Crystal, Space group, System, Method, Remark, Result
orthorhombic Zr₆NO₂, No. 58, "neutral v(N) defect, calculated in a cell of 36 atoms", r2SCAN meta-GGA, -, mean outward shift of the defect site's first shell of neighbours 0.052 Å; largest shift of a host atom 0.080 Å
tetragonal PdPtRhNb, No. 119, "neutral Nb(Pd) defect, calculated in a cell of 32 atoms", r2SCAN meta-GGA, -, mean outward shift of the defect site's first shell of neighbours 0.002 Å; largest shift of a host atom 0.064 Å
tetragonal Al₂TaTi, No. 123, "neutral v(Al) defect, calculated in a cell of 32 atoms", r2SCAN meta-GGA, -, mean outward shift of the defect site's first shell of neighbours -0.018 Å; largest shift of a host atom 0.047 Å
Y2Sc5InN8, P4/mmm, "neutral In-on-Sc antisite (site 2 of 2), 32-atom cell", r2SCAN meta-GGA, -, mean outward shift of the defect site's first shell of neighbours 0.060 Å; largest shift of a host atom 0.070 Å
tetragonal Sr₂HFCl₂, No. 115, "neutral v(Cl) defect, calculated in a cell of 24 atoms", HSE06 hybrid DFT, -, mean outward shift of the defect site's first shell of neighbours -0.004 Å; largest shift of a host atom 0.040 Å
orthorhombic AlPS₂Se₂, No. 16, "neutral v(Al) defect (next to 4 S), calculated in a cell of 24 atoms", r²SCAN+D3(BJ), -, mean outward shift of the defect site's first shell of neighbours -0.040 Å; largest shift of a host atom 0.735 Å
tetragonal ReCoSr₂O₆, No. 87, "neutral v(Sr) defect, calculated in a cell of 30 atoms", DFT (PBEsol), -, mean outward shift of the defect site's first shell of neighbours 0.031 Å; largest shift of a host atom 0.293 Å
tetragonal AuPdZr₂, No. 123, "neutral Au(Pd) defect, calculated in a cell of 32 atoms", r2SCAN meta-GGA, -, mean outward shift of the defect site's first shell of neighbours 0.020 Å; largest shift of a host atom 0.022 Å
W3MoS3Te5, P1, "neutral S vacancy (site 3 of 3), 24-atom cell", r²SCAN+rVV10, -, mean outward shift of the defect site's first shell of neighbours -0.046 Å; largest shift of a host atom 0.084 Å
ZrNbNi2Ge4, P4mm, "neutral Ge vacancy (site 1 of 3), 32-atom cell", r2SCAN meta-GGA, -, mean outward shift of the defect site's first shell of neighbours -0.155 Å; largest shift of a host atom 0.160 Å
GaPSSe3, P1, "neutral S-on-Se antisite (site 1 of 3), 36-atom cell", HSE06 hybrid DFT, -, mean outward shift of the defect site's first shell of neighbours -0.047 Å; largest shift of a host atom 0.085 Å
In2Ga3Al3Sb8, P1, "neutral In vacancy (site 1 of 2), 32-atom cell", r2SCAN meta-GGA, -, mean outward shift of the defect site's first shell of neighbours -0.297 Å; largest shift of a host atom 0.392 Å
tetragonal Al₃AgZr₁₂, No. 123, "neutral v(Zr) defect (site 2 of 5), calculated in a cell of 32 atoms", r2SCAN meta-GGA, -, mean outward shift of the defect site's first shell of neighbours -0.069 Å; largest shift of a host atom 0.157 Å
RhCu, P4/nmm, "neutral Cu-on-Rh antisite, 32-atom cell", r2SCAN meta-GGA, -, mean outward shift of the defect site's first shell of neighbours -0.013 Å; largest shift of a host atom 0.023 Å
orthorhombic Ni₃IrSi₂, No. 26, "neutral v(Si) defect (next to 4 Ir and 5 Ni), calculated in a cell of 24 atoms", r2SCAN meta-GGA, -, mean outward shift of the defect site's first shell of neighbours -0.033 Å; largest shift of a host atom 0.095 Å
Zr3GaC2, P63/mmc, "neutral Zr-on-Ga antisite, 36-atom cell", r2SCAN meta-GGA, -, mean outward shift of the defect site's first shell of neighbours 0.018 Å; largest shift of a host atom 0.054 Å
tetragonal VNb₇, No. 139, "neutral Va(Nb) defect (next to 13 Nb and 1 V), calculated in a cell of 32 atoms", r2SCAN meta-GGA, doubtful: the result may have an error that comes from the set-up or the analysis, mean outward shift of the defect site's first shell of neighbours -0.022 Å
tetragonal Sc₃S₄, No. 139, "neutral v(S) defect (4-fold site), calculated in a cell of 35 atoms", r2SCAN meta-GGA, -, mean outward shift of the defect site's first shell of neighbours 0.255 Å; largest shift of a host atom 0.313 Å
orthorhombic GaNiY, No. 62, "neutral v(Y) defect, calculated in a cell of 24 atoms", r2SCAN meta-GGA, -, mean outward shift of the defect site's first shell of neighbours -0.030 Å; largest shift of a host atom 0.294 Å
orthorhombic AlGa₅P₄Sb₂, No. 25, "neutral v(Ga) defect (site 2 of 3), calculated in a cell of 48 atoms", r2SCAN meta-GGA, -, mean outward shift of the defect site's first shell of neighbours -0.282 Å; largest shift of a host atom 0.469 Å
triclinic In₄Pd₄Mg₅, No. 2, "neutral v(Pd) defect, calculated in a cell of 26 atoms", r2SCAN meta-GGA, -, mean outward shift of the defect site's first shell of neighbours -0.058 Å; largest shift of a host atom 0.181 Å
monoclinic Mn₂SCl₂, No. 12, "neutral S(Mn) defect, calculated in a cell of 30 atoms", r²SCAN+rVV10, -, mean outward shift of the defect site's first shell of neighbours 0.175 Å; largest shift of a host atom 0.780 Å
TiNi4Au, F-43m, "neutral Ni-on-Ti antisite, 24-atom cell", r2SCAN meta-GGA, -, mean outward shift of the defect site's first shell of neighbours -0.001 Å; largest shift of a host atom 0.002 Å
rhombohedral Al₂Ga₂BAs₅, No. 160, "neutral v(Ga) defect (site 2 of 2), calculated in a cell of 40 atoms", r2SCAN meta-GGA, -, mean outward shift of the defect site's first shell of neighbours -0.151 Å; largest shift of a host atom 0.250 Å
triclinic AuSc₃O₆, No. 2, "neutral Au(Sc) defect (6-fold site), calculated in a cell of 30 atoms", HSE06 hybrid DFT, -, mean outward shift of the defect site's first shell of neighbours 0.101 Å; largest shift of a host atom 0.500 Å
HfVPd3Te10, P1, "neutral Te vacancy (site 7 of 10), 30-atom cell", DFT (PBEsol), -, mean outward shift of the defect site's first shell of neighbours 0.348 Å; largest shift of a host atom 0.469 Å
orthorhombic RuTaB, No. 51, "neutral v(Ru) defect (3-fold site), calculated in a cell of 36 atoms", r2SCAN meta-GGA, -, mean outward shift of the defect site's first shell of neighbours -0.058 Å; largest shift of a host atom 0.124 Å
hexagonal LaSF, No. 194, "neutral v(F) defect, calculated in a cell of 24 atoms", DFT (PBEsol), -, mean outward shift of the defect site's first shell of neighbours 0.043 Å; largest shift of a host atom 0.086 Å
monoclinic ordered PtS₀.₂₅Se₁.₂₅Te₀.₅, No. 6, "neutral S(Pt) defect (next to 4 Se and 2 Te), calculated in a cell of 24 atoms", r²SCAN+D3(BJ), -, mean outward shift of the defect site's first shell of neighbours 0.092 Å; largest shift of a host atom 0.132 Å
monoclinic CuTi₄Si₄, No. 12, "neutral v(Ti) defect (7-fold site), calculated in a cell of 27 atoms", r2SCAN meta-GGA, -, mean outward shift of the defect site's first shell of neighbours -0.046 Å; largest shift of a host atom 0.096 Å
Rb2OsO2F4, C2/m, "neutral F vacancy, 36-atom cell", r2SCAN meta-GGA, -, mean outward shift of the defect site's first shell of neighbours 0.179 Å; largest shift of a host atom 1.191 Å
Nb6MnRh, Pm-3, "neutral Rh vacancy, 32-atom cell", r2SCAN meta-GGA, -, mean outward shift of the defect site's first shell of neighbours 0.016 Å; largest shift of a host atom 0.016 Å